Simulation summary

* the reaction Ru(C6H6)(tmm)* + O* → Ru(CH2C(CH)CH2)(C6H6)* + OH* on Ru(0001), tmm: trimethylenemethane: RPBE//rev-vdW-DF2 (remark: this method puts whole depositions too far uphill) reaction energy (each species adsorbed separately) -1.44 eV